When monoclinic potassium tellurate (space group P21/c, #14) is calculated with DFT-HSE06, the theoretical direct band gap is 4.76 eV and the bandgap calculated with spin–orbit coupling (SOC) is 4.73 eV.
We ran r2SCANh on CrO2 (space group Pnma) and found that its theoretical direct band gap is 0.62 eV, its calculated density is 4.50 g cm⁻³ and its energy relative to competing phases is 69 meV atom⁻¹. When CrO2 (rutile, P42/mnm) is measured, the density is 4.83 g/cm³.
When cubic Bi3InO6 (bismuth indium oxide) (space group Ia-3, #206) is calculated with DFT-HSE06, the theoretical direct band gap is 3.41 eV.
We ran DFT-HSE06 on monoclinic YV3O9 (yttrium vanadium oxide) (space group C2/c, #15) and found that its theoretical direct band gap is 4.42 eV, its calculated density is 2.66 g cm⁻³ and its energy relative to competing phases is -12 meV atom⁻¹.
We ran DFT-HSE06 on Cs2S3 (space group Cmc21) and found that its theoretical direct band gap is 2.50 eV, its bandgap calculated with spin–orbit coupling (SOC) is 2.45 eV, its calculated density is 3.32 g cm⁻³ and its energy relative to competing phases is -21 meV atom⁻¹. Experiment gives it a density of 3.47 g/cm³.
We ran DFT-HSE06 on wolframite-type magnesium tungstate (space group P2/c, #13) and found that its theoretical direct band gap is 5.04 eV, its calculated density is 6.89 g cm⁻³ and its energy relative to competing phases is -83 meV atom⁻¹. As measured, it has a band gap of 4.06 eV (wolframite, direct, optical absorption) and a density of 6.89 g/cm³.
When tetragonal Cd3BeSe4 (cadmium beryllium selenide) (space group I-42m, #121) is calculated with DFT-HSE06, the theoretical direct band gap is 2.03 eV.
We ran DFT-HSE06 on monoclinic ordered Ta0.5Nb0.5O2 (space group C2/m, #12) and found that its theoretical direct band gap is 1.23 eV, its calculated density is 6.94 g cm⁻³ and its energy relative to competing phases is 60 meV atom⁻¹.
When rhombohedral Y3SbO6 (space group R3, #146) is calculated with HSEsol, the theoretical direct band gap is 3.63 eV, the bandgap calculated with spin–orbit coupling (SOC) is 3.53 eV, the calculated density is 5.39 g cm⁻³ and the energy relative to competing phases is 183 meV atom⁻¹.
When rhombohedral P2Te3 (space group R-3m, #166) is calculated with DFT-HSE06, the theoretical direct band gap is 0.36 eV.
We ran r2SCANh on monoclinic CaVSi2O6 (space group C2/c, #15) and found that its theoretical direct band gap is 3.09 eV, its calculated density is 3.60 g cm⁻³ and its energy relative to competing phases is -7 meV atom⁻¹.
We ran DFT-HSE06 on α-PbO2-type germania and found that its theoretical direct band gap is 3.98 eV and its bandgap calculated with spin–orbit coupling (SOC) is 3.98 eV. Measurements on GeO2 (rutile, P42/mnm) find a band gap of 4.68 eV.
When wurtzite-stannite copper zinc silicon sulfide is calculated with HSE06+D3, the theoretical direct band gap is 2.82 eV, the calculated density is 4.12 g cm⁻³ and the energy relative to competing phases is -22 meV atom⁻¹. Experimentally, it has a smallest direct gap of 3.48 eV (wurtz-stannite, single crystal, E parallel to c, extrapolated to 0 K, piezoreflectance) and a density of 3.964 g/cm³ (orthorhombic, calculated from X-ray cell).
We ran DFT-HSE06 on orthorhombic KGeON (space group Pca21, #29) and found that its theoretical direct band gap is 4.44 eV and its bandgap calculated with spin–orbit coupling (SOC) is 4.44 eV.
When monoclinic TlIn5S7 (thallium indium sulfide) (space group P21/m, #11) is calculated with DFT-HSE06, the theoretical direct band gap is 1.34 eV and the bandgap calculated with spin–orbit coupling (SOC) is 1.32 eV.
When tetragonal NaGaTe2 (sodium gallium telluride) (space group I4/mcm, #140) is calculated with DFT-HSE06, the theoretical direct band gap is 1.04 eV and the bandgap calculated with spin–orbit coupling (SOC) is 0.76 eV.